Simulation summary

* gas-phase dissociative ionization e⁻ + B(allyl)Cl2 → BCl2⁺ + allyl + 2 e⁻: B2GP-PLYP-D3(BJ)//ωB97X-D3(BJ) (remark: not checked against measurements) thermochemical threshold energy at 0 K 11.07 eV
* a-InGaZnO4 (low density, 4.75 g/cc), O atom (bonded to 2 In and 1 Ga; 3.14 Å from the defect) at interstitial H (charge -1; as a hydroxyl; nearest metals Zn at 2.5 Å, In at 2.9 Å, Ga at 3.3 Å, Ga at 3.4 Å and Zn at 3.6 Å): HSE06 on r2SCAN geometries (remark: such values missed their lab check; a learned potential made the glass; it may ionize in a larger cell; metals trap two of the electrons, and in HSE06 such forms are almost never as stable as charge +1) quadrupole coupling C_Q of ¹⁷O 5.04 MHz
* gaseous Mg(thd)2, thd: 2,2,6,6-tetramethyl-3,5-heptanedionato: PBE0-D3(BJ) Mg-O distance (centre to ligand) 1.936 Å, intrinsic atomic orbital charge on the central Mg 1.66 e, Bader charge on the central Mg 1.77 e
* H2(ads) → 2 H(ads) on Rh(111) covered with 3.0 CH2CHCH2 nm⁻², surface cell area 1.01 nm²: harmonic transition-state theory on r2SCAN+rVV10//rev-vdW-DF2 (remark: the same calculation in rev-vdW-DF2 missed its lab check on clean surfaces' barriers; the slab's lower magnetic state isn't used) log10 of the backward rate constant in s⁻¹ (300 °C, per site at unit coverages) 7.1, log10 of the reaction probability per collision from the gas (300 °C, if the layer doesn't block it) 0.0
* the reaction MoCpCl* → MoCl* + (Cp)* on Mo(110): harmonic transition-state theory on rev-vdW-DF2 (remark: this method missed its lab check on barriers) log10 of the forward rate constant in s⁻¹ (200 °C) 7.7, log10 of the forward rate constant in s⁻¹ (300 °C) 8.6, log10 of the forward rate constant in s⁻¹ (400 °C) 9.3, log10 of the backward rate constant in s⁻¹ (300 °C, per site at unit coverages) 11.5
* amorphous In-Ga-Zn-O (In:Ga:Zn = 4:2:3), In atom (with a share of the trapped electrons; neighbours O at 2.09, 2.16 and 2.33 Å; nearest metal Zn at 2.63 Å; 4.2 Å from the defect) at interstitial H (charge -1; as a hydroxyl; nearest metals Ga at 2.2 Å, Zn at 2.2 Å, Ga at 2.5 Å, Zn at 2.6 Å and In at 3.1 Å): LAK ΔSCF on r2SCAN geometries (remark: not checked against measurements; a learned potential made the glass; metals trap two of the electrons, and in HSE06 such forms are almost never as stable as charge +1; includes a lasting rearrangement of the glass; without the cell's charged background, about 0.2 eV higher per unit of positive charge) core-level In 3d binding-energy shift (relative to its element's mean in the defect-free film) 0.10 eV
* LaIr3B2 (P6/mmm), r2SCAN structure: r2SCAN + spin-orbit coupling + Boltzmann transport with a constant mean free path (remark: the same calculation in r2SCAN missed its lab check; so anisotropic that a polycrystal's value can lie far from the mean) apparent carrier density from the size of the mean Hall coefficient at 295 K 1.70 ×10²² cm⁻³, Hall mobility at 295 K per nm of mean free path 2.02 cm²/(V s)
* reaction 3 Rh(CH2CHCH2)(CO)2(g) + 4 SiH4(g) → Rh3Si4(s) + 3 CH3CHCH2(g) + 6 CO(g) + 13/2 H2(g): ωB97M-V with measured sublimation enthalpies and rev-vdW-DF2's formation energy of the solid (remark: this method missed its lab check) reaction enthalpy at 298 K -6.88 eV